| Compound | Symmetry | Theory | Bulk modulus B [GPa] |
|---|---|---|---|
| Pd2Au3 intermetallic | Cmcm, no. 63 | r2SCAN meta-GGA | 167 |
| ordered ZnZr0.875Ti0.125N2 | Pm, no. 6 | r2SCAN meta-GGA | 145 |
| ordered Ga0.2Al0.8Sb0.8As0.2 | I-4, no. 82 | r2SCAN meta-GGA | 59 |
| MnCo2Al3 intermetallic | P4/mmm, no. 123 | r2SCAN meta-GGA | 131 |